DFT results

AuLi$_2$S$_2$ in I4/mmm was studied in SOGGA, where its electronic density of states near the Fermi level (within about 0.2 eV) equals 0.361 states/eV per atom.

MgO$_3$V in Cmcm was studied in HSE06, where its a-axis length equals 5.259 angstrom, its lattice constant b equals 10.09 angstrom, its unit cell dimension c equals 5.221 angstrom, its theoretical density equals 2.956 g cm⁻³, its average nearest-neighbor distance equals 1.820 angstrom and its shortest center-to-vertex distance in the O coordination polyhedron equals 1.639 angstrom.